[HISS] Y-La-Ni compound Y2LaNi (P4mm, #99): density of states within about 0.2 eV of the Fermi level = 1.098 states/eV per atom, mean Fermi velocity = 3.162 10⁵ m/s
[DFT (PBEsol)] Ti2MnB6 (R-3m): density of states within about 0.2 eV of the Fermi level = 0.468 states/eV per atom, spin polarisation near the Fermi level = 42.04 %, shear modulus (Hill average) = 215.0 GPa, Young's modulus (Hill average) = 499.5 GPa, elastic constant C11 = 613.6 GPa, elastic constant C12 = 103.7 GPa
[hybrid DFT (HSE06)] SrMgZn2Ge2 (P-3m1), -0.8% biaxial strain in the (0001) plane: density of states within about 0.2 eV of the Fermi level = 0.102 states/eV per atom, energy relative to the unstrained cell = 1.449 meV/atom, mean in-plane stress, positive in tension = -1.345 GPa
[DFT (r2SCAN)] Sr2FeO2Cl2 (I4/mmm): density of states within about 0.2 eV of the Fermi level = 0.199 states/eV per atom, spin polarisation near the Fermi level = -71.20 %, largest spin moment on one atom = 3.281 μB
[DFT (LDA)] tantalum germanide (TaGe) (Cmcm, #63): density of states within about 0.2 eV of the Fermi level = 0.630 states/eV per atom
[DFT (r2SCAN)] lanthanum nickel germanide (LaNi2Ge2) (I4/mmm, #139): density of states within about 0.2 eV of the Fermi level = 0.771 states/eV per atom
[MS-PBEl] chromium germanide (CrGe) (P213, #198): density of states within about 0.2 eV of the Fermi level = 0.705 states/eV per atom, spin polarisation near the Fermi level = 2.72 %, largest spin moment on one atom = 1.861 μB
[DFT (r2SCAN)] nickel copper antimonide (NiCuSb2) (P-3m1, #164), +2% equibiaxial strain in (11-20): density of states within about 0.2 eV of the Fermi level = 0.359 states/eV per atom, mean Fermi velocity = 7.585 10⁵ m/s, energy relative to the unstrained cell = 6.904 meV/atom, mean in-plane stress, positive in tension = 2.916 GPa
[r2SCAN+SOC] chalcopyrite CuTe2Tl, -1.5% equibiaxial strain in (001): density of states within about 0.2 eV of the Fermi level = 0.080 states/eV per atom, energy relative to the unstrained cell = 2.447 meV/atom, mean in-plane stress, positive in tension = -0.826 GPa
[DFT (r2SCAN)] tin silicide (SnSi5) (P3m1, #156), fixed GeSi5 cell: density of states within about 0.2 eV of the Fermi level = 0.060 states/eV per atom
[DFT (r2SCAN)] Pt-Ag-Cu compound PtAg2Cu3 (P2/m, #10), fixed NiAg2Cu3 cell: density of states within about 0.2 eV of the Fermi level = 0.294 states/eV per atom
[hybrid DFT (HSE06)] zirconium zinc gallium germanide (Zr2Zn2GaGe) (P-6m2, #187): density of states within about 0.2 eV of the Fermi level = 0.209 states/eV per atom